First-principles data

CsIrSe2 (space group R3m) was studied in GGA-PBEsol (remark: doubtful), where its relative permittivity ε_r (electronic contribution, averaged over directions) equals 10.83, its κ_l,avg (300 K) equals 6.880 W m⁻¹ K⁻¹, its 300 K lattice thermal conductivity (LTC) transverse to the c axis equals 9.226 W m⁻¹ K⁻¹, its phonon thermal conductivity along the c-axis at 300 K equals 2.188 W m⁻¹ K⁻¹, its orientation-averaged phonon thermal conductivity at 300 K for isotopically pure material equals 7.068 W m⁻¹ K⁻¹ and its orientationally averaged refractive index in the long-wavelength limit equals 3.291.
Within r²SCAN, ordered Rb0.2Cs0.6K0.2F (space group Cm) is found to have a relative permittivity ε_r (electronic contribution, averaged over directions) of 2.188 and an orientationally averaged refractive index in the long-wavelength limit of 1.479.
Within GGA-PBEsol, NaIn2GaI4 (space group P2/m) (-1.5% uniaxial strain along [001]) (remark: doubtful) is found to have a relative permittivity ε_r (electronic contribution, averaged over directions) of 7.289 and an orientationally averaged refractive index in the long-wavelength limit of 2.700.
RbCu2AgTeSe (space group Cm) was studied in GGA-PBEsol, where its relative permittivity ε_r (electronic contribution, averaged over directions) equals 6.200 and its orientationally averaged refractive index in the long-wavelength limit equals 2.490.
Within r²SCAN, ordered Cs3Au2Br0.5Cl0.5 (space group I4/mmm) is found to have a relative permittivity ε_r (electronic contribution, averaged over directions) of 4.122, an orientationally averaged refractive index in the long-wavelength limit of 2.030 and a birefringence (n_e − n_o) of -0.090.
Within DFT-LDA, Na7LiO4 (space group P-43m) is found to have a relative permittivity ε_r (electronic contribution, averaged over directions) of 3.087, an orientationally averaged refractive index in the long-wavelength limit of 1.757 and a birefringence (n_e − n_o) of 0.000.
Zr2Pt2GaBi (space group I-42d) was studied in GGA-PBEsol (remark: doubtful), where its relative permittivity ε_r (electronic contribution, averaged over directions) equals 19.44, its κ_l,avg (300 K) equals 8.979 W m⁻¹ K⁻¹, its 300 K lattice thermal conductivity (LTC) transverse to the c axis equals 9.169 W m⁻¹ K⁻¹, its phonon thermal conductivity along the c-axis at 300 K equals 8.598 W m⁻¹ K⁻¹, its orientation-averaged phonon thermal conductivity at 300 K for isotopically pure material equals 9.062 W m⁻¹ K⁻¹ and its orientationally averaged refractive index in the long-wavelength limit equals 4.409.
Within GGA-PBEsol, Th2NAsO (space group P3m1) (+1% isotropic strain within the (0001) plane) (remark: doubtful) is found to have a relative permittivity ε_r (electronic contribution, averaged over directions) of 9.901 and an orientationally averaged refractive index in the long-wavelength limit of 3.147.